formula	theory	internuclear separation of the reacting W–C bond in the first reactant [Å]	W-C Mayer BO (reacting bond, reactant 1)	Hirshfeld stockholder charge of the first reactant's tungsten atom [e]	d(H–H) of the reacting bond in the second reactant [Å]	order of the reacting hydrogen-hydrogen bond in the second reactant from Mayer analysis
gas-phase reaction WH2(CH3)4 + H2 → WH3(CH3)3 + CH4	ωB97X-D3(BJ)	2.10	1.10	0.54	0.76	1.00